BaPb [P2<sub>1</sub>/m] by PBE → cell parameter a 5.392 Å, b-axis length 4.877 Å, unit-cell parameter c 6.997 Å, density 6.739 g cm⁻³, mean NN distance 3.436 Å, mean Ba–neighbor distance (9 nearest neighbors) 3.851 Å
IrWO<sub>5</sub> [Amm2], (010) slab, 9.8 Å film by PBEsol → workfunction 5.20 eV